formula & case & functional & remark & log10 of the equilibrium fractional coverage by the intact molecule, ignoring reactions (250 °C) \\
\hline
amorphous Si$_{3}$N$_{4}$, surface groups: 4.3 NH$_{2}$/nm² + 4.3 NH/nm² & bis(acetylacetonato)dioxomolybdenum adsorbed, 2.33 nm² slab cell, gas phase at 10 Pa & transition-state theory on optB88-vdW//r2SCAN+rVV10 & not checked against measurements; one patch of a glass that a learned potential made; the slab has a lower form & -3.3 \\
a-SiO$_{2}$ with an OH site density of 4.1 sites/nm² & methoxo(methyl)bis(methylcyclopentadienyl)hafnium adsorbed on a full inhibitor layer of trimethoxy(propyl)silane (bound by Si(nPr)(OMe)3 + H* → SiC5H13O2* + CH4O; 2.8 per nm²), less one molecule per cell,, 1.45 nm² slab cell, gas phase at 10 Pa & transition-state theory on HSE06-D3(BJ)//r2SCAN+rVV10 & not checked against measurements; one patch of a glass that a learned potential made; the slab has a lower form; with estimated vibrations & -7.1 \\
clean (0001) facet of Ru & tricarbonyl(2,3-dimethylbutadiene)ruthenium adsorbed on a full inhibitor layer of (dimethylamino)trimethylsilane (bound by SiMe3(NMe2) → SiC5H14N* + ½ H2; 1.9 per nm²), less one molecule per cell,, 1.57 nm² slab cell, gas phase at 10 Pa & transition-state theory on r2SCAN+rVV10 & not checked against measurements; with estimated vibrations & 0.0 \\
bare W(110) & (ethylcyclopentadienyl)(pyrrolyl)ruthenium adsorbed, 1.13 nm² cell, gas at 10 Pa & transition-state theory on r2SCAN+rVV10 & crowded by its periodic images; the adsorbed molecule has a nearly broken bond & 0.0 \\